## hcp Fe (space group P63/mmc), +3% uniaxial strain along [11-20], other dimensions held
AM05 results
remark: doubtful
density of states within about 0.2 eV of the Fermi energy: 1.295 states/eV per atom
avg. Fermi velocity v<sub>F</sub>: 3.479 10⁵ m/s

## Si<sub>5</sub>CGe<sub>4</sub> (space group Imm2, no. 44)
r2SCAN+rVV10 results
ΔH<sub>f</sub>: 0.13 eV atom⁻¹

## HfZrSe<sub>3</sub>Te (space group P3m1, no. 156), -0.5% (0001) biaxial strain
r2SCAN+D3(BJ) results
density of states within about 0.2 eV of the Fermi energy: 0.145 states/eV per atom
strain energy E<sub>s</sub>: 0.563 meV atom⁻¹
mean biaxial stress (tension positive): -0.649 GPa

## In<sub>2</sub>Ga<sub>6</sub>Te<sub>3</sub>Se<sub>5</sub> (space group P3m1, no. 156)
vdW-DF-cx results
electron effective mass m*: 0.07 m_0

## Mg3P2 (space group P-3m1)
DFT-r2SCAN results
lowest optical phonon frequency at Γ (imaginary shown as negative): 148.2 cm^-1
average ε<sub>∞</sub>: 7.830
orientationally averaged refractive index in the long-wavelength limit: 2.798

## Be (space group P63/mmc)
DFT-PBE results
density of states within about 0.2 eV of the Fermi energy: 0.055 states/eV per atom

## Ba<sub>2</sub>TiSnO<sub>6</sub> (space group P4/mmm, no. 123)
DFT-r2SCAN results
unit-cell parameter a: 5.744 Å
c: 4.079 Å
ρ: 6.630 g/cc
average nearest-neighbor distance ⟨d<sub>NN</sub>⟩: 2.176 Å
d<sub>min</sub>(Ti–first shell): 1.980 Å
longest center-to-vertex distance in the Ti coordination polyhedron: 2.039 Å

## BiSb3SeTe5 (space group Cm), -2% biaxial strain in the (001) plane
r2SCAN+rVV10 results
calculated band gap: 0.39 eV

## Ti3SnO8 (space group C2/m), +2.4% biaxial strain in the (001) plane, other dimensions held
DFT (LDA) results
average nearest-neighbor distance ⟨d<sub>NN</sub>⟩: 1.973 Å
d<sub>min</sub>(Sn–first shell): 2.061 Å
longest center-to-vertex distance in the Sn coordination polyhedron: 2.080 Å

## Pb<sub>2</sub>LaBiO<sub>6</sub> (space group P4/mmm, no. 123)
DFT-PBE results
ρ: 8.117 g/cc
average nearest-neighbor distance ⟨d<sub>NN</sub>⟩: 2.361 Å
unit-cell parameter a: 4.460 Å
c: 8.828 Å
mean distance between the lanthanum site and the 6 closest atoms: 2.267 Å

## ZrSnSe<sub>4</sub> (space group P-4m2, no. 115)
AM05 results
density of states within about 0.2 eV of the Fermi energy: 0.200 states/eV per atom

## Sr<sub>2</sub>BiNbO<sub>6</sub> (space group Pmm2, no. 25)
HSE06@PBE results
calculated band gap: 2.75 eV

## FeScO<sub>2</sub>Cl<sub>2</sub>, free-standing 2D crystal
DFT-PBEsol results
remark: not the ground state; doubtful
density of states within about 0.2 eV of the Fermi energy: 0.343 states/eV per atom
degree of spin polarisation around E<sub>F</sub>: -35.14 %

## ZrCrNbN<sub>3</sub> (space group Imm2, no. 44)
DFT-PBEsol results
net spin moment: 0.34 μB/atom

## Cs2CuCrF6 (space group I4/mmm)
PBE+U results
unit-cell parameter a: 6.823 Å
c: 7.839 Å

## PtCo<sub>2</sub>NiSi<sub>4</sub> (space group Pm, no. 6)
PET-OMat-S (machine-learned potential) results
Voigt–Reuss–Hill shear modulus: 80.05 GPa
Hill-averaged Young's modulus: 209.0 GPa

## Rh<sub>2</sub>NiCu (space group Cm, no. 8), uniaxial strain ∥ [100]: +1.5%, transverse dimensions constant
DFT (LDA) results
density of states within about 0.2 eV of the Fermi energy: 1.501 states/eV per atom
avg. Fermi velocity v<sub>F</sub>: 2.051 10⁵ m/s
strain energy E<sub>s</sub>: 3.085 meV atom⁻¹
uniaxial stress σ (positive in tension): 5.427 GPa

## Ga<sub>3</sub>Al<sub>3</sub>As<sub>5</sub>Sb (space group P3m1, no. 156)
DFT-PBE results
ΔH<sub>f</sub>: -0.35 eV atom⁻¹

## PtPdNi<sub>2</sub>Ge<sub>4</sub> (space group Pm, no. 6), +1% (001) biaxial strain
DFT-PBEsol results
cell volume per atom: 14.8 Å^3/atom

## La<sub>5</sub>YO<sub>9</sub> (space group P3m1, no. 156)
DFT-PBE results
remark: doubtful
hole effective mass (harmonic mean over directions): 4.498 m_0

## Sr2ZrTiO6 (space group I4/m)
DFT-r2SCAN results
remark: doubtful: it includes the strain energy of another functional's geometry
structural energy difference relative to the P4/mmm form: -23.55 meV atom⁻¹

## 2H-chromium diselenide, +1% (0001) biaxial strain
r2SCAN+rVV10 results
cell volume per atom: 19.3 Å^3/atom

## Rb<sub>2</sub>PtC<sub>2</sub> (space group P-3m1, no. 164), with the lattice vectors of Cs<sub>2</sub>PtC<sub>2</sub>
HSE06@PBE results
calculated direct band gap: 1.708 eV

## GaAl<sub>5</sub>N<sub>6</sub> (space group R3, no. 146)
DFT-r2SCAN results
calculated direct band gap: 4.437 eV

## HfNbN<sub>2</sub> (space group P-6m2, no. 187), +0.5% (0001) biaxial strain
DFT-PBE results
density of states within about 0.2 eV of the Fermi energy: 0.366 states/eV per atom
avg. Fermi velocity v<sub>F</sub>: 4.426 10⁵ m/s
strain energy E<sub>s</sub>: 1.085 meV atom⁻¹
mean biaxial stress (tension positive): 3.044 GPa

## W<sub>2</sub>MoS<sub>9</sub> (space group Cmmm, no. 65)
DFT-r2SCAN results
density of states within about 0.4 eV of the Fermi energy: 0.548 states/eV per atom

## WReS<sub>3</sub>Se (space group P3m1, no. 156)
PBE+D3(BJ) results
ρ: 8.549 g/cc
average nearest-neighbor distance ⟨d<sub>NN</sub>⟩: 2.435 Å
unit-cell parameter a: 3.157 Å
c: 24.54 Å
mean distance between the rhenium site and the 6 closest atoms: 2.466 Å

## Co<sub>3</sub>HgC (space group Pm-3m, no. 221)
MACE-MPA-0 (machine-learned potential) results
ΔH<sub>f</sub>: 0.23 eV atom⁻¹

## Y<sub>2</sub>Al<sub>5</sub>N<sub>7</sub> (space group R-3m, no. 166)
PET-MAD-S 1.6 (machine-learned potential) results
lowest optical phonon frequency at Γ (imaginary shown as negative): 81.56 cm^-1

## rock-salt InSe (space group Fm-3m)
DFT-PBEsol results
density of states within about 0.2 eV of the Fermi energy: 0.476 states/eV per atom
avg. Fermi velocity v<sub>F</sub>: 8.908 10⁵ m/s
structural energy difference relative to the I4/mcm form: -22.67 meV atom⁻¹

## B11 TiAg, -0.75% (001) biaxial strain
PW91 results
remark: doubtful
avg. Fermi velocity v<sub>F</sub>: 2.564 10⁵ m/s

## FePdPt<sub>2</sub> (space group P4/mmm, no. 123)
PET-OMat-S (machine-learned potential) results
remark: not the ground state
B<sub>0</sub>: 183 GPa